DFT results

the study of doping limits (r²SCAN+rVV10, against HSE06's band edges) predicts that CsLaSe2 in R-3m has a p-type doping limit above the VBM of 0.12 eV and an n-type doping limit below the conduction band minimum of -0.59 eV.
r²SCAN predicts that YPt2B in P6222 has a net magnetization of 0.0 Bohr magnetons per atom.
r²SCAN+rVV10 predicts that Cs2SeS in Imm2 has a formation energy per atom of -1.1 eV per atom.
r²SCAN gives IrPdCu6 in Fm-3m a net magnetization of 0.0 Bohr magnetons per atom.
r²SCAN+rVV10 predicts that K2Be3Te4 in C222 has a theoretical band gap Eg of 2.4 eV.
HSE06 gives CsScH2As2O8 in P-1 a theoretical band gap Eg of 6.1 eV.
RPBE predicts that an Y2NiCu(110) slab in Fm-3m has a H adsorption energy (RPBE) of -0.62 eV.
r²SCAN+rVV10 gives CrIBr2 in C2/m an exfoliation energy normalised by in-plane area of 13.6 meV/Å².
PET-MAD, by classical dynamics predicts that TlCuSc2Se4 in R3m (element: Cu, temperature: 600, vacancies: 0) (remark: an upper limit) has a base-10 logarithm of the tracer self-diffusion coefficient of copper (or an upper bound on it) in the perfect lattice at 600 K, from molecular dynamics with a universal machine-learning potential of -5.51 cm²/s and a log₁₀ σ_ion of Cu (value or upper limit, 600 K, perfect crystal, uMLIP-MD) of -1.12 S/cm.
the learned potential PET-MAD (on structures that it relaxed and DFT didn't) predicts that TlCu4Se3 in P4/mmm (ion: Cu, by: interstitial) has a Cu interstitial migration barrier (MLIP) of 0.16 eV and an Em (Cu_i, 3D, MLIP) of 0.72 eV.
r²SCAN+U gives SmNiGe in P4/nmm an energy of the trivalent state relative to the divalent state of -0.68 eV per ion and a volume contraction on going from the divalent to the trivalent state of 8.3 %.
r²SCAN with broken-symmetry determinants predicts that OV⁰ in 3C-SiC with cap Ge+Ge at (−0.5, −0.5, −1.5)% strain has a triplet-to-singlet excitation energy of 0.17 eV.